Calculated properties

gaseous Mg(EtCp)(OH) (name: (ethylcyclopentadienyl)(hydroxo)magnesium) was studied in ωB97X-D3(BJ), where its Hirshfeld charge on the Mg atom equals 0.58 e, its Hirshfeld charge on the ethylcyclopentadienyl ligand equals -0.18 e and its Hirshfeld charge on the hydroxo ligand equals -0.40 e.